Calculated properties

Formula & Space group & System & Method & Remark & Result \\
\hline
CH₃OH(ads) → CH₃O(ads) + H(ads) on Mo(110) at a PhEt precoverage of 1.7 nm⁻² & - & 1.75 nm² cell, PhEt: ethylbenzene & optB88-vdW//rev-vdW-DF2 & the same calculation in rev-vdW-DF2 missed its lab check on clean surfaces' barriers; the search may have missed a lower arrangement of the layer & energy barrier for the surface reaction from the adsorbed initial state 0.18 eV; ETS − E(separately adsorbed products) 1.78 eV \\
step in which adsorbed CH₂CHCHCO and adsorbed O react to give adsorbed CHCHCHCO and adsorbed OH on Rh(111) & - & - & harmonic transition-state theory on rev-vdW-DF2 & this method missed its lab check on barriers & log10 of the site-normalized forward rate constant in s⁻¹ at unit coverages, 200 °C -1.8; log10 of the site-normalized forward rate constant in s⁻¹ at unit coverages, 300 °C 0.8; log10 of the site-normalized forward rate constant in s⁻¹ at unit coverages, 400 °C 2.6; log10 of the reverse rate constant in s⁻¹ at 300 °C, per site at unit coverages 2.6 \\
polar orthorhombic (Pca21) HfO2 with Lu on 18.8% of the cation sites and compensating vacancies on 4.69% of the O sites & - & stress-free, one quasi-random Hf26Lu6O61 cell & r²SCAN & not checked against measurements; the polar phase is strongly distorted; a more distorted form of the stress-free polar phase is lower & cell length a 5.213 Å; b 5.079 Å; cell length c 5.129 Å \\
unsupported (001) thin film of brookite-phase TiO₂ with 6 cation layers & - & Miller indices referred to a 9.2 × 5.4 × 5.1 Å cell, 2 HCl adsorbed per 50 Å² surface cell on each side & one-shot HSE06 on r2SCAN+rVV10 orbitals and geometries & not checked against measurements; sensitive to the arrangement of H; one-shot gaps come out too wide in this compound; the k-mesh can miss a band edge & average electron affinity (EA) of the top and bottom surfaces 4.57 eV; computed energy band gap (counting any surface states) 4.3 eV \\
Li/Y co-substituted wurtzite ZnO with cation-site fractions of 4.17% Li and 4.17% Y & - & relaxed lattice parameters and positions (zero stress), one Zn₄₄Li₂Y₂O₄₈ SQS, no configurational averaging & HSE & not checked against measurements & cell length a 3.271 Å; cell length c 5.214 Å \\
polar o-ZrO₂ with 6.25% of the cations replaced by Sn & - & relaxed lattice parameters and positions (zero stress), one Zr₃₀Sn₂O₆₄ SQS, no configurational averaging & r²SCAN & not checked against measurements & cell length a 5.297 Å; b 5.068 Å; cell length c 5.099 Å \\
first transition state in the aqueous cleavage of the Ga-N bond of [Ga(OH)3-NH2]⁻ (a cluster model of GaN in an alkali) by HF & - & 3 further explicit waters, etchant at 1 mol/L, a path on which the metal first binds the new group; at this point: Ga-F forms & B3LYP-D4/C-PCM & - & Ga–N distance to the leaving group 2.039 Å; imaginary frequency (absolute value) 94 cm-1; Ga-F distance (forming bond) 2.698 Å; ∠(incoming group···central atom–leaving group) 170 degrees \\
H-transfer step from adsorbed CH₃NH to the Ir(111) surface, CH₃NH* → CH₂NH* + H* & - & - & rev-vdW-DF2 & not checked against measurements & ΔEr (each adsorbed species calculated separately) -0.31 eV \\
IrSn4 & I41/acd & r2SCAN structure & r2SCAN + Boltzmann transport with a constant mean free path & this method missed its lab check; the bands' parts of the mean Hall coefficient nearly cancel, so unequal scattering could change even its sign & 295 K ordinary Hall coeff. (low field, B along a, − for electrons, + for holes) 2.84 ×10⁻¹⁰ m³/C; RH (ordinary, B → 0, B ∥ c, T = 295 K, negative if electron-like) 3.04 ×10⁻¹⁰ m³/C; direction-averaged ordinary low-field Hall coefficient RH at 295 K (negative for electrons) 2.91 ×10⁻¹⁰ m³/C \\
water attack facilitated by H₃PO₄(aq) on the SiN_x model cluster SiF₃-NH₂ with rupture of the Si–N bond & - & 3 added explicit waters, c(etchant) = 1 mol/L, along the associative path & LC-ωPBE-D3(BJ)/SMD//B3LYP-D4 & this method missed its lab check; the change with temperature is unreliable; ωB97M-V's Si-N barriers are far below those from measured etch rates & log10 k (Eyring, per bond, k in s⁻¹, 80 °C, 1 M etchant) 1.9; log10 k (Eyring, per bond, k in s⁻¹, 160 °C, 1 M etchant) 4.2 \\
cubic TiN (titanium(III) nitride) & Fm3̄m, no. 225 & chlorine in an interstitial position, other low-energy position, Cl in place of a host N pushed off-site, Cl neighbors Ti ×6 and N ×10, Cl offset 0.13 Å from the nearest regular N lattice site & r²SCAN & not checked against measurements; the small cell strains the interstitial, raising its energy & E − E_ref (no ZPE, ref. = most stable site in r2SCAN, with Cl adjacent to 6 Ti + 6 N and host N moved off-lattice) 0.10 eV \\
solid Hf(C4H9Se)2(C5H5)2 (C4H9Se has SMILES CC(C)(C)[Se-]) & - & molecular crystal, space group P41212, 4 formula units per primitive cell, hypothetical packing copied from the Zr analogue & r2SCAN-D4//rev-vdW-DF2 & the same calculation in rev-vdW-DF2 missed its lab check on differences between like compounds & static sublimation energy without vibrational contributions 121.5 kJ/mol; molar sublimation enthalpy Δ_subH_m(298 K) 115.9 kJ/mol; D4 contribution to ΔE_sub (static) 76.1 kJ/mol \\
initially bare Si0.5Ge0.5(100), with buckled dimers (p(2×2)), after adsorbing 6.5 Br per nm² & - & 1.23 nm² supercell & r2SCAN+rVV10 & one random arrangement of the alloy & number of broken back bonds per cell 0.0 \\
isolated system of one neutral sodium atom and one neutral gold atom & - & lowest state found, E(AB) − E(A) − E(B) & scalar-relativistic PBE0 & not checked against measurements & interaction energy at a separation of 2 Å -0.647 eV; interaction energy at a separation of 2.2 Å -1.742 eV \\
substitutional nitrogen impurity (N_O) in amorphous InGaZnO₄ & - & site average, EF at the conduction-band edge, referenced to ½N₂ and ½O₂ & HISS & a learned potential made the glass; not checked against measurements, and a related check on crystals missed & E_form, charge state +1 6.36 eV; E_form, charge state -1 3.68 eV \\
dissociative attachment process e + SnOF₂ → O + SnF₂⁻ in the gas phase & - & - & B2GP-PLYP-D3(BJ)//ωB97X-D3(BJ) & not checked against measurements & thermodynamic threshold energy at 0 K 0.84 eV \\
amorphous InGaZnO_x (In/Ga/Zn molar ratio 3/1/1) & - & H that isn't a hydroxyl's at an O vacancy holding one H (charge 0; with one electron trapped on metals) & r²SCAN & not checked against measurements; a learned potential made the glass; such forms are almost never the stable ones; most sites may ionize in a larger cell & mean ¹H Fermi contact hyperfine coupling across 5 sites 81 MHz; minimum isotropic ¹H HFCC across 5 sites 35 MHz; maximum isotropic hfc constant for ¹H (5 sites) 124 MHz; site-to-site variation in the isotropic ¹H hyperfine coupling (1σ, 5 sites) 37 MHz \\
isolated system of one neutral oxygen atom and one neutral arsenic atom & - & positive sign corresponds to δ+ on As, lowest electronic state obtained & scalar-relativistic r2SCAN & - & net electric dipole at a pair distance of 0.15 Å 1.23 D; net electric dipole at a pair distance of 0.2 Å 0.72 D; net electric dipole at a pair distance of 0.25 Å -3.90 D; net electric dipole at a pair distance of 0.3 Å -1.28 D; net electric dipole at a pair distance of 0.35 Å -0.05 D; net electric dipole at a pair distance of 0.4 Å 0.93 D \\
amorphous In-Ga-Zn oxide (In:Ga:Zn = 2:1:3) & - & O atom (bonded to 1 In, 1 Ga and 2 Zn; 3.53 Å from the defect) at an O vacancy (charge 0; the missing O was bonded to 1 In, 1 Ga and 2 Zn; nearest metals Zn at 1.7 Å, In at 1.7 Å, Ga at 2.0 Å, Zn at 2.4 Å and Zn at 3.5 Å) & HSE06 on r2SCAN geometries & such values missed their lab check; a learned potential made the glass; it may ionize in a larger cell; includes a lasting rearrangement of the glass & C_Q(¹⁷O) 3.56 MHz \\
amorphous InGaZnO_x (In/Ga/Zn molar ratio 1/1/2) & - & Zn atom (bonded to 4 O; 2.62 Å from the defect) at an O vacancy (charge +2; the missing O was bonded to 1 In, 1 Ga and 2 Zn; nearest metals Zn at 2.4 Å, In at 2.4 Å, Zn at 2.6 Å, Ga at 2.8 Å and Ga at 3.6 Å) & r²SCAN & such values missed their lab check; a learned potential made the glass; includes a lasting rearrangement of the glass & nuclear quadrupole coupling constant C_Q of ⁶⁷Zn -28.4 MHz; electric field gradient asymmetry parameter 0.09 \\
hydroxylated (0001) surface of α-Al₂O₃ with a bridging OH density of 15.3 nm⁻² & - & C atom (bonded to 3 H and N; one of 8 alike) of intact adsorbed Zr(NMe2)4, surface coverage 0.73 nm⁻² & HSE06 ΔSCF on r2SCAN+rVV10 geometries & its lab check passed, but had no case like this & C 1s binding energy (referenced to the vacuum level of the adsorbate-free surface, calibrated to one measured line) 289.69 eV \\
the reaction HCl* → Cl* + H* on Ni/Si-terminated NiSi(010) (axes b < a < c) & - & - & RPBE//rev-vdW-DF2 & the reactant is unbound in this method, so this means little & energy barrier for the surface reaction from the adsorbed initial state 0.17 eV \\
Ti-substituted NiSi₂(111) (Si-terminated, one Si → Ti, site depth 4.6 Å) & - & - & r2SCAN+rVV10 on rescaled rev-vdW-DF2 geometries & the same calculation in rev-vdW-DF2 missed its lab check on pure metals & substitution energy E_sub (Ti on the Si site, elemental solid reference states) -0.47 eV \\
amorphous InGaZnO_x (In/Ga/Zn molar ratio 1/3/2) & - & Zn atom (neighbours O at 1.92, 1.94 and 2.09 Å; H at 1.66 Å; nearest metal Ga at 2.80 Å; 1.66 Å from the defect) at an O vacancy holding one H (charge 0; as H on metal; the missing O was bonded to 2 Ga and 1 Zn; nearest metals Ga at 1.7 Å, Ga at 1.8 Å, Zn at 2.0 Å, Ga at 3.5 Å and Zn at 3.6 Å) & LAK on r2SCAN geometries & not checked against measurements; a learned potential made the glass; the isotropic part lacks core polarization; this form is never the stable one in HSE06 & Fermi contact term a_iso for ⁶⁷Zn 11.8 MHz; zinc-67 principal hyperfine parameter A of smallest magnitude 6.9 MHz; ⁶⁷Zn hyperfine principal value (intermediate in magnitude) 11.5 MHz; zinc-67 principal hyperfine parameter A of largest magnitude 17.0 MHz \\